Computed values

With HSE06 ΔSCF on r2SCAN+rVV10 geometries, we obtain for a surface Ge atom (bonded to 3 Ge, and to Ru of the adsorbate; 1.2 Å below the adsorbate-free surface's top heavy atom; one of 2 alike) beside reacted RuO4 (split into GeHO3Ru (with GeH from the slab, on Ge) and O (on Ge)) on Ge(100)-(2×1), with one H on each dimer atom (coverage 0.78 per nm²) (remark: its lab check passed, but had no case like this; a 3p hole stands in for the 3d one; other products may be lower) a binding energy E_b of the germanium 3d5/2 level with respect to the vacuum level of the surface without adsorbates (calibrated to one measured line) of 33.75 eV and a binding energy offset of the germanium 3d5/2 photoemission peak from the substrate's own peak of 0.04 eV.

Calculations on a surface Ge atom (bonded to 3 Si, and to Hf of the adsorbate; 0.2 Å below the adsorbate-free surface's top heavy atom) beside reacted HfCp(NMe2)3 (split into C9H17HfN2 (on Ge) and C2H6N (on Si)) on bare Si0.5Ge0.5(100), with buckled dimers (p(2×2)) (coverage 0.82 per nm²) with HSE06 ΔSCF on r2SCAN+rVV10 geometries (remark: its lab check passed, but had no case like this; one random arrangement of the alloy; a 3p hole stands in for the 3d one; other products may be lower) yield a binding energy E_b of the germanium 3d5/2 level with respect to the vacuum level of the surface without adsorbates (calibrated to one measured line) of 33.60 eV and a binding energy offset of the germanium 3d5/2 photoemission peak from the substrate's own peak of -0.34 eV.